Computed values

## Sn4Rh4CaSr (Cmmm), +3% [001] uniaxial strain
r2SCAN meta-GGA results
electronic DOS in a window of about ±0.2 eV centered on the Fermi energy: 0.456 states/eV per atom
ΔE vs. the undeformed cell: 7.242 meV atom⁻¹
stress along the uniaxial loading direction (positive for tension): 2.788 GPa

## PbSnGe3Si3 (Pm), (001) biaxial strain, ε = +1%
r2SCAN+SOC results
electronic DOS in a window of about ±0.2 eV centered on the Fermi energy: 0.038 states/eV per atom

## PtIr2Ti3 (P4/mmm)
DFT-LDA results
electronic DOS in a window of about ±0.2 eV centered on the Fermi energy: 1.003 states/eV per atom

## SnHgAgCuSe2Te2 (C2), (010) biaxial strain, ε = -0.8%
r2SCAN meta-GGA results
electronic DOS in a window of about ±0.2 eV centered on the Fermi energy: 0.080 states/eV per atom
ΔE vs. the undeformed cell: 0.523 meV atom⁻¹
mean in-plane stress (negative in compression): -0.368 GPa

## InZrSeS (R3m)
r2SCAN meta-GGA results
electronic DOS in a window of about ±0.2 eV centered on the Fermi energy: 0.474 states/eV per atom
Fermi-surface average of v_F: 4.598 10⁵ m/s

## GaSrSi (P-6m2)
HSE06 hybrid DFT results
electronic DOS in a window of about ±0.2 eV centered on the Fermi energy: 0.296 states/eV per atom
Fermi-surface average of v_F: 7.458 10⁵ m/s

## VZrB4 (Immm), constrained to the TaVB4 lattice
HSE06 hybrid DFT results
electronic DOS in a window of about ±0.2 eV centered on the Fermi energy: 0.253 states/eV per atom

## Mo2TiSe6 (P3m1)
GFN1-xTB (tight binding) results
remark: doubtful: it relaxed to a cell whose proportions differ from the given one's by over 8%
electronic DOS in a window of about ±0.2 eV centered on the Fermi energy: 0.496 states/eV per atom

## Pd5CuTi2 (I4/mmm), (001)-plane biaxial strain: -3.6%, cell clamped out of plane
HSEsol results
electronic DOS in a window of about ±0.2 eV centered on the Fermi energy: 0.271 states/eV per atom
spin polarization P close to the Fermi level: 80.38 %
maximum site-projected spin moment: 0.554 μB
ΔE vs. the undeformed cell: 52.07 meV atom⁻¹
mean in-plane stress (negative in compression): -18.25 GPa

## HgPb4S3Se2 (I4mm)
r2SCAN meta-GGA results
electronic DOS in a window of about ±0.2 eV centered on the Fermi energy: 0.054 states/eV per atom

## Al2VNb (I4/mmm)
r2SCAN meta-GGA results
electronic DOS in a window of about ±0.2 eV centered on the Fermi energy: 0.566 states/eV per atom
Fermi-surface average of v_F: 4.780 10⁵ m/s
direction-averaged Drude plasma frequency: 5.142 eV
intraband plasma energy for polarisation parallel to the basal plane: 4.511 eV
c-axis Drude plasma frequency: 6.215 eV
bulk resistivity × MFP, directional mean: 10.22 10⁻¹⁶ Ω m²

## orthorhombic tungsten diphosphide, (001)-plane biaxial strain: +2%, cell clamped out of plane
MS-B86bl results
electronic DOS in a window of about ±0.2 eV centered on the Fermi energy: 0.193 states/eV per atom
ΔE vs. the undeformed cell: 17.09 meV atom⁻¹
mean in-plane stress (negative in compression): 9.031 GPa

## La3ZnIn2 (P4/mmm), +0.75% biaxial strain in the (001) plane
r2SCAN+SOC results
electronic DOS in a window of about ±0.2 eV centered on the Fermi energy: 0.811 states/eV per atom
ΔE vs. the undeformed cell: 0.609 meV atom⁻¹
mean in-plane stress (negative in compression): 0.408 GPa

## Pb5Ge3Si2 (R3m)
r2SCAN+rVV10 results
electronic DOS in a window of about ±0.2 eV centered on the Fermi energy: 0.379 states/eV per atom

## Au7Ge (Fm-3m)
DFT (PBEsol) results
electronic DOS in a window of about ±0.2 eV centered on the Fermi energy: 0.278 states/eV per atom

## CrGa (Cmcm)
DFT-LDA results
electronic DOS in a window of about ±0.2 eV centered on the Fermi energy: 1.154 states/eV per atom
Fermi-surface average of v_F: 2.093 10⁵ m/s
spin polarization P close to the Fermi level: 25.26 %
maximum site-projected spin moment: 0.557 μB

## NiB (nickel monoboride) (P63/mmc)
DFT (PBEsol) results
electronic DOS in a window of about ±0.2 eV centered on the Fermi energy: 0.596 states/eV per atom
Fermi-surface average of v_F: 3.732 10⁵ m/s

## Sn2C3Si3 (R3m)
DFT (PBEsol) results
electronic DOS in a window of about ±0.2 eV centered on the Fermi energy: 0.240 states/eV per atom

## ZrTi (Pmma)
WC results
electronic DOS in a window of about ±0.2 eV centered on the Fermi energy: 1.207 states/eV per atom

## AlPtY (P-62m)
vdW-DF-C09 results
remark: doubtful: the average over energy may be far from the value at the Fermi level itself, and can even change the other way
electronic DOS in a window of about ±0.2 eV centered on the Fermi energy: 0.684 states/eV per atom

## Cu2ScCaGe2 (P-3m1)
DFT (PBEsol) results
electronic DOS in a window of about ±0.2 eV centered on the Fermi energy: 0.401 states/eV per atom
isotropic shear modulus μ (Hill approximation): 51.68 GPa
E_Hill: 127.3 GPa
elastic stiffness c11: 195.2 GPa
elastic stiffness c12: 47.86 GPa
elastic stiffness c13: 42.16 GPa

## La2Rh3Ge (R-3m)
HSE06 hybrid DFT results
electronic DOS in a window of about ±0.2 eV centered on the Fermi energy: 0.404 states/eV per atom

## WV (Cmmm)
SOGGA11 results
electronic DOS in a window of about ±0.2 eV centered on the Fermi energy: 1.031 states/eV per atom
Fermi-surface average of v_F: 4.420 10⁵ m/s

## Ti2Se (P63/mmc), (0001)-plane biaxial strain: -3.6%, cell clamped out of plane
OFR2 results
electronic DOS in a window of about ±0.2 eV centered on the Fermi energy: 0.509 states/eV per atom
ΔE vs. the undeformed cell: 40.84 meV atom⁻¹
mean in-plane stress (negative in compression): -10.95 GPa